When SbIn [C2/m] is calculated with GGA-PBEsol, the ⟨d_NN⟩ (Sb site, 12-fold coordination) is 3.384 angstrom.